DFT results

According to r²SCAN, monoclinic Hf2ZrNi4As4 (space group Pm) has a modulus of rigidity (G) of 69.6 GPa, an E-modulus of 181 GPa, a ν of 0.30, a density ρ of 9.33 g/cc, a modulus of hydrostatic compression of 147 GPa and a universal elastic anisotropy (AU) of 0.09.

According to r²SCAN, tetragonal LaPdAuSi2 (space group I-4m2) has a modulus of rigidity (G) of 58.2 GPa, an E-modulus of 151 GPa, a ν of 0.30, a density ρ of 8.76 g/cc, a modulus of hydrostatic compression of 123 GPa and a universal elastic anisotropy (AU) of 0.31.

At the r²SCAN level, TiMnFeAl (space group F-43m) shows a modulus of rigidity (G) of 68.4 GPa, an E-modulus of 170 GPa, a ν of 0.25, a density ρ of 5.60 g/cc, a modulus of hydrostatic compression of 112 GPa and a universal elastic anisotropy (AU) of 1.0.

According to r²SCAN, Sr5Pb3 (space group I4/mcm) has a modulus of rigidity (G) of 18.6 GPa, an E-modulus of 45.2 GPa, a ν of 0.22, a density ρ of 5.62 g/cc, a modulus of hydrostatic compression of 26.1 GPa and a universal elastic anisotropy (AU) of 0.43.

According to r2SCAN+rVV10, monoclinic Sr3Al2Sb4 (space group C2/c) has a modulus of rigidity (G) of 22.9 GPa, an E-modulus of 57.7 GPa, a ν of 0.26, a density ρ of 4.58 g/cc, a modulus of hydrostatic compression of 39.2 GPa and a universal elastic anisotropy (AU) of 0.44.

At the r²SCAN level, monoclinic SrGaNbO5 (space group C2/c) shows a modulus of rigidity (G) of 49.1 GPa, an E-modulus of 129 GPa, a ν of 0.31, a density ρ of 5.02 g/cc, a modulus of hydrostatic compression of 108 GPa and a universal elastic anisotropy (AU) of 3.9.

At the r²SCAN level, hexagonal Ca3RhAl3Si2 (space group P-62m) shows a modulus of rigidity (G) of 45.9 GPa, an E-modulus of 115 GPa, a ν of 0.25, a density ρ of 3.35 g/cc, a modulus of hydrostatic compression of 76.0 GPa and a universal elastic anisotropy (AU) of 0.57.

According to r²SCAN, CaZr4S8 (space group C2/m) has a modulus of rigidity (G) of 26.1 GPa, an E-modulus of 65.6 GPa, a ν of 0.26, a density ρ of 3.47 g/cc, a modulus of hydrostatic compression of 40.7 GPa and a universal elastic anisotropy (AU) of 1.7.

According to r²SCAN, orthorhombic ScHf2Zr7 (space group Immm) has a modulus of rigidity (G) of 44.3 GPa, an E-modulus of 115 GPa, a ν of 0.29, a density ρ of 7.47 g/cc, a modulus of hydrostatic compression of 91.8 GPa and a universal elastic anisotropy (AU) of 0.58.

At the r²SCAN level, tetragonal Na5Sm4Si4O16F (space group I-4) shows a modulus of rigidity (G) of 48.1 GPa, an E-modulus of 126 GPa, a ν of 0.31, a density ρ of 4.85 g/cc, a modulus of hydrostatic compression of 109 GPa and a universal elastic anisotropy (AU) of 0.10.

According to r²SCAN, tetragonal Ti5GaSb2 (space group I4/mcm) has a modulus of rigidity (G) of 73.3 GPa, an E-modulus of 185 GPa, a ν of 0.26, a density ρ of 6.51 g/cc, a modulus of hydrostatic compression of 127 GPa and a universal elastic anisotropy (AU) of 0.14.

According to r²SCAN, rhombohedral Sc8N5 (space group R-3m) has a modulus of rigidity (G) of 69.4 GPa, an E-modulus of 175 GPa, a ν of 0.26, a density ρ of 3.77 g/cc, a modulus of hydrostatic compression of 121 GPa and a universal elastic anisotropy (AU) of 2.0.

At the r2SCAN+rVV10 level, triclinic C11H10N2O5 (space group P-1) shows a modulus of rigidity (G) of 5.5 GPa, an E-modulus of 14.7 GPa, a ν of 0.33, a density ρ of 1.60 g/cc, a modulus of hydrostatic compression of 14.0 GPa and a universal elastic anisotropy (AU) of 3.5.

According to r²SCAN, rhombohedral BiRhF6 (space group R-3) has a modulus of rigidity (G) of 17.1 GPa, an E-modulus of 42.1 GPa, a ν of 0.23, a density ρ of 6.00 g/cc, a modulus of hydrostatic compression of 23.7 GPa and a universal elastic anisotropy (AU) of 5.0.

According to r²SCAN, Y2Co2GeSiC (space group Cm) has a modulus of rigidity (G) of 76.7 GPa, an E-modulus of 190 GPa, a ν of 0.24, a density ρ of 6.19 g/cc, a modulus of hydrostatic compression of 121 GPa and a universal elastic anisotropy (AU) of 0.56.

According to r²SCAN, SrAu8Zn4 (space group I4/mmm) has a modulus of rigidity (G) of 17.0 GPa, an E-modulus of 48.6 GPa, a ν of 0.43, a density ρ of 13.8 g/cc, a modulus of hydrostatic compression of 111 GPa and a universal elastic anisotropy (AU) of 4.9.

According to r2SCAN+U, Ba3YFe2O9 (space group P3m1) has a modulus of rigidity (G) of 59.4 GPa, an E-modulus of 153 GPa, a ν of 0.29, a density ρ of 5.96 g/cc, a modulus of hydrostatic compression of 119 GPa and a universal elastic anisotropy (AU) of 0.18.

According to r²SCAN, rhombohedral Y8NSe3S3 (space group R-3m) has a modulus of rigidity (G) of 53.6 GPa, an E-modulus of 133 GPa, a ν of 0.24, a density ρ of 5.10 g/cc, a modulus of hydrostatic compression of 83.9 GPa and a universal elastic anisotropy (AU) of 0.70.

At the r2SCAN+rVV10 level, NbSbF10 (space group P-1) shows a modulus of rigidity (G) of 9.2 GPa, an E-modulus of 23.0 GPa, a ν of 0.25, a density ρ of 3.95 g/cc, a modulus of hydrostatic compression of 15.0 GPa and a universal elastic anisotropy (AU) of 0.63.

In experiments on NdAl3(BO3)4 (huntite, R32), the density is 4.15 g/cm³ (from lattice constants). According to r²SCAN, monoclinic neodymium aluminum borate (space group C2/c) has a modulus of rigidity (G) of 87.6 GPa, an E-modulus of 229 GPa, a ν of 0.31, a density ρ of 4.15 g/cc, a modulus of hydrostatic compression of 189 GPa and a universal elastic anisotropy (AU) of 0.57.

At the r²SCAN level, cubic MnRuPtZn (space group F-43m) shows a modulus of rigidity (G) of 90.8 GPa, an E-modulus of 236 GPa, a ν of 0.30, a density ρ of 12.5 g/cc, a modulus of hydrostatic compression of 198 GPa and a universal elastic anisotropy (AU) of 1.2.

At the r²SCAN level, cubic MnNi2Zn (space group Fm-3m) shows a modulus of rigidity (G) of 79.1 GPa, an E-modulus of 204 GPa, a ν of 0.29, a density ρ of 8.30 g/cc, a modulus of hydrostatic compression of 163 GPa and a universal elastic anisotropy (AU) of 2.1.

When BiOF (P4/nmm) is measured, the density is 9.21 g/cm³ (zavaritskite, from X-ray cell). According to r²SCAN, zavaritskite (bismuth oxide fluoride) has a modulus of rigidity (G) of 32.7 GPa, an E-modulus of 88.6 GPa, a ν of 0.35, a density ρ of 9.31 g/cc, a modulus of hydrostatic compression of 99.7 GPa and a universal elastic anisotropy (AU) of 1.5.

According to r²SCAN, tetragonal Ca4Pd (space group I4_1/amd) has a modulus of rigidity (G) of 13.6 GPa, an E-modulus of 34.6 GPa, a ν of 0.27, a density ρ of 2.50 g/cc, a modulus of hydrostatic compression of 25.0 GPa and a universal elastic anisotropy (AU) of 0.14.

According to r²SCAN, cubic TbCu2In (space group Fm-3m) has a modulus of rigidity (G) of 43.8 GPa, an E-modulus of 114 GPa, a ν of 0.30, a density ρ of 9.29 g/cc, a modulus of hydrostatic compression of 95.6 GPa and a universal elastic anisotropy (AU) of 0.12.

At the r2SCAN+U level, CrSO4·3H2O (space group Cc) shows a modulus of rigidity (G) of 17.4 GPa, an E-modulus of 45.8 GPa, a ν of 0.32, a density ρ of 2.41 g/cc, a modulus of hydrostatic compression of 39.4 GPa and a universal elastic anisotropy (AU) of 1.0.

According to r²SCAN, hexagonal SrTa4O11 (space group P6_322) has a modulus of rigidity (G) of 36.7 GPa, an E-modulus of 103 GPa, a ν of 0.41, a density ρ of 7.81 g/cc, a modulus of hydrostatic compression of 187 GPa and a universal elastic anisotropy (AU) of 34.

According to r2SCAN+rVV10, triclinic C14H12BrClOS (space group P1) has a modulus of rigidity (G) of 5.1 GPa, an E-modulus of 13.3 GPa, a ν of 0.30, a density ρ of 1.71 g/cc, a modulus of hydrostatic compression of 10.8 GPa and a universal elastic anisotropy (AU) of 1.2.

At the r2SCAN+rVV10 level, In2Se2S (space group C2/m) shows a modulus of rigidity (G) of 14.7 GPa, an E-modulus of 36.5 GPa, a ν of 0.24, a density ρ of 5.14 g/cc, a modulus of hydrostatic compression of 19.3 GPa and a universal elastic anisotropy (AU) of 2.9.

At the r²SCAN level, monoclinic BaCaAgF7 (space group P2_1/c) shows a modulus of rigidity (G) of 20.0 GPa, an E-modulus of 53.0 GPa, a ν of 0.32, a density ρ of 4.64 g/cc, a modulus of hydrostatic compression of 50.0 GPa and a universal elastic anisotropy (AU) of 0.98.

At the r²SCAN level, trigonal Sr6NiPd (space group P-31c) shows a modulus of rigidity (G) of 10.5 GPa, an E-modulus of 26.5 GPa, a ν of 0.26, a density ρ of 3.39 g/cc, a modulus of hydrostatic compression of 18.1 GPa and a universal elastic anisotropy (AU) of 0.13.

According to r²SCAN, Ag4ZrF10 (space group I4/m) has a modulus of rigidity (G) of 16.2 GPa, an E-modulus of 45.7 GPa, a ν of 0.41, a density ρ of 5.88 g/cc, a modulus of hydrostatic compression of 86.7 GPa and a universal elastic anisotropy (AU) of 2.0.